First-principles data

Calculations on the reaction Si-CH3 + HF → Si-F + CH4 of one molecule with one Si-CH3 bond in a-SiCN:H (39 at.% H, Si36N22C28H54) (attack on Si bonded to 3 N and 1 C, cleaving one typical 1.86 Å bond to C that carries 3 H and 1 Si, at 109°, 112° and 113° to that bond) with rev-vdW-DF2 on r2SCAN+rVV10 geometries (remark: barely checked against measurements; the glass is a bond-switching model; probably about 0.2 eV too low, to judge by coupled cluster on molecules) yield a transition-state energy relative to the gas-phase molecule and pristine glass of 1.37 eV and an energy barrier relative to the most stable pre-reaction complex at the bond of 1.79 eV.
Calculations on adsorbed CH3CH2CHC on Rh(111) with optB88-vdW//rev-vdW-DF2 (remark: the same calculation in rev-vdW-DF2 missed its lab check) yield a formation energy relative to CH4(g) and H2(g) of 2.52 eV.
With DD-r2SCAN, we obtain for Cu on Hf's site in HfZrO4 (Pc) (net spin 3 μB at charge +2 and 4 μB at charge +1, in a metastable form at charge +2) (remark: the same atoms are lower as another defect; may be a broken-symmetry spin state; one charge is never the lowest (negative U); the spin is unsure; the host also self-traps holes; from an extrapolated curve; such barriers missed their lab check, and real ones can be far lower) a classical barrier to hole trapping by the defect in charge state +1, from configuration-coordinate curves of 0.03 eV and a ΔE_b for h⁺ capture (Marcus), initial charge state +1 of 0.04 eV.
Calculations on a Ga atom (bonded to 4 O at 1.80 to 1.91 Å) in amorphous InGaZnO4 of low density (4.75 g/cm³) (defect-free, quenched sample 6) with r2SCAN with semicore states (remark: such values missed their lab check; a learned potential made the glass) yield a ⁷¹Ga C_Q of -27.6 MHz.